First-principles data

Calculations on a two-dimensional (2D) nanosheet of TaSn2S2Se4 (space group C2/m) (1 layer) with LDA yield an electronic DOS in a window of about ±0.2 eV centered on the Fermi energy of 0.199 states/eV per atom.

With PBEsol, we obtain for the (100) surface of PdAuAgIn (space group I-4m2) (10.4 Å film) (remark: doubtful) an electronic DOS in a window of about ±0.2 eV centered on the Fermi energy of 0.411 states/eV per atom.

Calculations on the (001) surface of LaRhSn2 (space group Cmcm) (9.2 Å film) with rev-vdW-DF2 yield an electronic DOS in a window of about ±0.2 eV centered on the Fermi energy of 0.705 states/eV per atom.

Calculations on the (110) surface of Nb5Mo3 (space group P4/mmm) (11.3 Å film) with optPBE-vdW yield an electronic DOS in a window of about ±0.2 eV centered on the Fermi energy of 0.975 states/eV per atom.

Calculations on a film with its surfaces parallel to the (100) planes of SrMg2Ag4 (about 11 Å thick (on the ordered crystal's own axes), with Zn for the outermost Ag) with HSE06 yield an electronic DOS in a window of about ±0.2 eV centered on the Fermi energy of 0.314 states/eV per atom.

With r2SCAN, we obtain for a film with its surfaces parallel to the (110) planes of TiFe2Rh (about 8 Å thick, with Os for the outermost Fe) an electronic DOS in a window of about ±0.2 eV centered on the Fermi energy of 0.654 states/eV per atom, a spin polarization near the Fermi level of 16.42 % and a maximum atom-resolved spin moment of 3.039 μ_B.

Calculations on the (111) surface of Ba2Sr6Au (space group Fm-3m) (14.1 Å film) with r2SCAN+SOC (remark: doubtful) yield an electronic DOS in a window of about ±0.2 eV centered on the Fermi energy of 1.258 states/eV per atom.

Calculations on Ti3V2N4 (space group C2/m) with vdW-DF3-opt1 yield an electronic DOS in a window of about ±0.2 eV centered on the Fermi energy of 0.300 states/eV per atom.

Calculations on the (001) surface of YbAuIn2 (space group Cmcm) (7.5 Å film) with PBEsol (remark: doubtful) yield an electronic DOS in a window of about ±0.2 eV centered on the Fermi energy of 1.696 states/eV per atom.

With PBEsol, we obtain for Co2AuCuSn4 (space group P-3m1) an electronic DOS in a window of about ±0.2 eV centered on the Fermi energy of 0.604 states/eV per atom.

Calculations on a film with its surfaces parallel to the (001) planes of Hf2CoNi6 (about 12 Å thick (on the ordered crystal's own axes), with Pt for the outermost Ni) with TM yield an electronic DOS in a window of about ±0.2 eV centered on the Fermi energy of 0.901 states/eV per atom, a spin polarization near the Fermi level of -22.60 % and a maximum atom-resolved spin moment of 1.114 μ_B.

Calculations on the (11-20) surface of MoNi2 (space group P6/mmm) (10.1 Å film) with r2SCAN+rVV10 yield an electronic DOS in a window of about ±0.2 eV centered on the Fermi energy of 1.099 states/eV per atom.

With r2SCAN+D3(BJ)-ATM, we obtain for the (010) surface of Hf6C5O (space group C2/m) (14.6 Å film) an electronic DOS in a window of about ±0.2 eV centered on the Fermi energy of 0.287 states/eV per atom.

Calculations on the (10-11) surface of La2Pd6Al (space group R-3m) (9.6 Å film) with r2SCAN-L yield an electronic DOS in a window of about ±0.2 eV centered on the Fermi energy of 0.378 states/eV per atom.

With r2SCAN+D3(BJ), we obtain for BaIrSnGe (space group P4/nmm) an electronic DOS in a window of about ±0.2 eV centered on the Fermi energy of 0.364 states/eV per atom.

Calculations on the (100) surface of Ta2Nb (space group I4/mmm) (11.5 Å film) with vdW-DF-cx yield an electronic DOS in a window of about ±0.2 eV centered on the Fermi energy of 1.168 states/eV per atom.

Calculations on the (11-20) surface of ScMoC2 (space group P63/mmc) (4.7 Å film) with HSE06 yield an electronic DOS in a window of about ±0.2 eV centered on the Fermi energy of 0.423 states/eV per atom.

Calculations on a (001) film of Nb2Cu (about 9 Å thick, with V for the outermost Nb) with HSE06 yield an electronic DOS in a window of about ±0.2 eV centered on the Fermi energy of 0.460 states/eV per atom, a spin polarization near the Fermi level of -20.60 % and a maximum atom-resolved spin moment of 2.324 μ_B.

With r2SCAN+rVV10, we obtain for the (110) surface of Zr2Ni2GeSb (space group I-42d) (4.2 Å film) an electronic DOS in a window of about ±0.2 eV centered on the Fermi energy of 1.039 states/eV per atom.

With HSE06, we obtain for Sr2AgZn (space group P4/mmm) an electronic DOS in a window of about ±0.2 eV centered on the Fermi energy of 0.721 states/eV per atom and a mean Fermi velocity ⟨vF⟩ of 5.436 10⁵ m/s.

Calculations on In4Bi (space group C2/m) with HSE06 yield an electronic DOS in a window of about ±0.2 eV centered on the Fermi energy of 0.409 states/eV per atom.

With optB88-vdW, we obtain for a two-dimensional (2D) nanosheet of PtSnNb2S8 (space group Pm) (2 layers) an electronic DOS in a window of about ±0.2 eV centered on the Fermi energy of 0.344 states/eV per atom.

Calculations on a film with its surfaces parallel to the (010) planes of Au4CuGa (about 11 Å thick ({001} on the underlying tetragonal axes), with Pd for the outermost Au) with HSEsol (remark: doubtful) yield an electronic DOS in a window of about ±0.2 eV centered on the Fermi energy of 0.386 states/eV per atom.

Calculations on MgCe (space group Pm-3m) with LDA yield an electronic DOS in a window of about ±0.2 eV centered on the Fermi energy of 5.479 states/eV per atom and a mean Fermi velocity ⟨vF⟩ of 0.631 10⁵ m/s.

With r2SCAN, we obtain for a film with its surfaces parallel to the (110) planes of WMoPt4 (about 8 Å thick) an electronic DOS in a window of about ±0.2 eV centered on the Fermi energy of 0.826 states/eV per atom.

With HSE06, we obtain for the (100) surface of Au2Ag (space group Cmcm) (4.1 Å film) (remark: doubtful) an electronic DOS in a window of about ±0.2 eV centered on the Fermi energy of 0.211 states/eV per atom.

Calculations on the (100) surface of LaCoPO (space group P4/nmm) (9.7 Å film) with MS0 yield an electronic DOS in a window of about ±0.2 eV centered on the Fermi energy of 0.160 states/eV per atom, a spin polarization near the Fermi level of 0.67 % and a maximum atom-resolved spin moment of 0.615 μ_B.

Calculations on the (10-11) surface of RuNi2Cu2 (space group R-3m) (8.8 Å film) with vdW-DF3-opt1 yield an electronic DOS in a window of about ±0.2 eV centered on the Fermi energy of 1.181 states/eV per atom.

Calculations on a film with its surfaces parallel to the (110) planes of ScAuAg (about 7 Å thick, with Cd for the outermost Ag) with AM05 yield an electronic DOS in a window of about ±0.2 eV centered on the Fermi energy of 0.509 states/eV per atom.

Calculations on the (110) surface of MgLa3Al2 (space group P4/mmm) (5.3 Å film) with r2SCAN yield an electronic DOS in a window of about ±0.2 eV centered on the Fermi energy of 1.007 states/eV per atom.

With r2SCAN, we obtain for the (010) surface of Fe2Pd6Au (space group Fmmm) (11.4 Å film) an electronic DOS in a window of about ±0.2 eV centered on the Fermi energy of 0.638 states/eV per atom, a spin polarization near the Fermi level of -55.91 % and a maximum atom-resolved spin moment of 3.492 μ_B.

Calculations on the (100) surface of Sc2ZrAl5 (space group I4/mmm) (8.2 Å film) with PBEsol yield an electronic DOS in a window of about ±0.2 eV centered on the Fermi energy of 0.583 states/eV per atom.